Calculated properties

1. magnesium oxide (#225), gallium replacing magnesium complexed with lithium replacing magnesium (Ga(Mg)–Li(Mg)), charge -1, spin 1/2, about C2v symmetry, nucleus: Mg with 6 O at 2.05 to 2.11 Å, 4.23 Å from the atom with the most spin, mean of 2 alike: r2SCAN on HSE06 geometries (remark: this charge is never the stable one; the isotropic part lacks core polarization) isotropic ²⁵Mg hyperfine coupling a -7.05 MHz, axial ²⁵Mg hyperfine coupling b (A∥ = a + 2b) -0.33 MHz